First-principles data

[DFT (r2SCAN)] MoTa7 (P2/m), point defect Ti_Ta (site 2 of 4), on 1 of 28 sublattice sites: N(E) within ~0.4 eV of EF = 1.158 states/eV per atom
[MS-B86bl] Ag2F7K3 (Ccce): N(E) within ~0.4 eV of EF = 0.249 states/eV per atom
[DFT (LDA)] Gd4Sb3 (I-43d), point defect Sr_Gd, on 1 of 16 sublattice sites: N(E) within ~0.4 eV of EF = 3.029 states/eV per atom, electron spin polarization in an energy window around EF = -73.23 %, total spin magnetic moment of the cell = 108.3 μB, maximum site-projected spin moment = 7.018 μB
[HSE12s] Ba3Hg10In (C2/m), point defect In_Hg× (11-fold site), periodic cell with 28 atoms: N(E) within ~0.4 eV of EF = 0.422 states/eV per atom
[DFT (PBEsol)] Co8IrRh5 (C2): N(E) within ~0.4 eV of EF = 1.386 states/eV per atom, electron spin polarization in an energy window around EF = -17.13 %, maximum site-projected spin moment = 1.731 μB, energy relative to the composition-weighted average of Ir3Co4 and Rh3Co4 in their Imm2 forms = -3.015 meV per atom
[DFT (PBEsol)] HfCu4Zn (F-43m), neutral Hf vacancy, 24-atom cell: N(E) within ~0.4 eV of EF = 0.448 states/eV per atom
[DFT (PBEsol)] Y2Sc6O (Fm-3m), N substituting for O, 1 in 4: N(E) within ~0.4 eV of EF = 1.432 states/eV per atom
[r2SCAN+rVV10] tetragonal O3RuSr (I4/mcm), point defect In_Sr, on 1 of 8 sublattice sites: N(E) within ~0.4 eV of EF = 0.324 states/eV per atom, electron spin polarization in an energy window around EF = -83.56 %, total spin magnetic moment of the cell = 15 μB, maximum site-projected spin moment = 1.159 μB
[r2SCAN+SOC] LaPt2SiZn (P4/nmm), point defect Al_Zn, dopant: Al, 25%: N(E) within ~0.4 eV of EF = 0.637 states/eV per atom
[OFR2] NbPd2 (Immm), point defect In_Nb, on 1 of 9 sublattice sites: N(E) within ~0.4 eV of EF = 0.668 states/eV per atom
[DFT (r2SCAN)] MoTa2 (P4/nmm), point defect Mn_Mo, on 1 of 8 sublattice sites: N(E) within ~0.4 eV of EF = 0.861 states/eV per atom
[rev-vdW-DF2] NbMo3S3Se5 (Cm), Br substituting for Se (site 3 of 5), 1 in 10: N(E) within ~0.4 eV of EF = 0.333 states/eV per atom
[r2SCAN+SOC] Nb3Te4 (P63/m), point defect Sc_Nb, dopant: Sc, 5.56%: N(E) within ~0.4 eV of EF = 0.397 states/eV per atom
[hybrid DFT (HSE06)] C4OZr8 (P-4m2): N(E) within ~0.4 eV of EF = 0.370 states/eV per atom
[DFT (LDA)] AlC3Zr4 (P63/mmc), point defect V_C× (site 1 of 2), periodic cell with 48 atoms: N(E) within ~0.4 eV of EF = 0.328 states/eV per atom
[DFT (r2SCAN)] MoSn2 (I4/mcm), neutral H interstitial, 24-atom cell: N(E) within ~0.4 eV of EF = 0.407 states/eV per atom
[r2SCAN+SOC] AlCuPt2 (P4/mmm): N(E) within ~0.4 eV of EF = 0.214 states/eV per atom
[HISS] η2-AlCu, Bi substituting for Al (next to 5 Al and 6 Cu), 1 in 15: N(E) within ~0.4 eV of EF = 0.198 states/eV per atom
[hybrid DFT (HSE06)] Ba2Au5Sb2As (P-4m2) (remark: doubtful): N(E) within ~0.4 eV of EF = 0.264 states/eV per atom
[DFT (PBEsol)] Pd9ZnZr2 (P4/mmm), point defect Sc_Zr, on 1 of 4 sublattice sites: N(E) within ~0.4 eV of EF = 0.586 states/eV per atom
[LAK] Al6CrHf (P4/mmm): N(E) within ~0.4 eV of EF = 0.298 states/eV per atom, electron spin polarization in an energy window around EF = -23.12 %, maximum site-projected spin moment = 3.022 μB
[DFT (r2SCAN)] Hf2Si (I4/mcm), point defect Zn_Si, on 1 of 8 sublattice sites: N(E) within ~0.4 eV of EF = 0.545 states/eV per atom
[LAK] TaCoAl2 (P4/mmm): N(E) within ~0.4 eV of EF = 0.406 states/eV per atom
[DFT (PBEsol)] Ag2Pt3 (P1), point defect V_Ag× (site 3 of 4), periodic cell with 30 atoms: N(E) within ~0.4 eV of EF = 0.913 states/eV per atom
[vdW-DF2] Au2Nb (I4/mmm): N(E) within ~0.4 eV of EF = 0.713 states/eV per atom
[DFT (r2SCAN)] GeSe4Sn2 (C2/m): N(E) within ~0.4 eV of EF = 0.341 states/eV per atom, Voigt–Reuss–Hill shear modulus = 18.38 GPa, E_VRH = 48.82 GPa, maximum phonon frequency at Γ (simulation cell) = 202.5 cm^-1, Voigt-Reuss-Hill Poisson ratio ν_VRH = 0.328, vL (polycrystal) = 3.550 km s⁻¹
[SOGGA] Ru4Sc3Si (P4/mmm): N(E) within ~0.4 eV of EF = 0.777 states/eV per atom
[DFT (PBEsol)] Ga7Ni5Sc (Imm2), point defect Si_Ga (next to 7 Ga, 6 Ni and 1 Sc), dopant: Si, 14.3% (remark: doubtful: the average over energy may be far from the value at the Fermi level itself, and can even change the other way): N(E) within ~0.4 eV of EF = 0.463 states/eV per atom
[optB86b-vdW] FePd4Pt4 (C2/m): N(E) within ~0.4 eV of EF = 1.224 states/eV per atom, electron spin polarization in an energy window around EF = -5.56 %, maximum site-projected spin moment = 3.176 μB
[DFT (PBEsol)] Co2FeMnNi4 (P4mm), point defect Fe_Mn×, periodic cell with 32 atoms: N(E) within ~0.4 eV of EF = 1.069 states/eV per atom, electron spin polarization in an energy window around EF = -9.43 %, total spin magnetic moment of the cell = 42.87 μB, maximum site-projected spin moment = 2.866 μB
[MS-B86bl] Co7Ge6Hf4 (Im-3m), point defect Cd_Ge, on 1 of 12 sublattice sites: N(E) within ~0.4 eV of EF = 0.408 states/eV per atom
[vdW-DF-cx] Ca5Ir3S12 (P-62m): N(E) within ~0.4 eV of EF = 0.603 states/eV per atom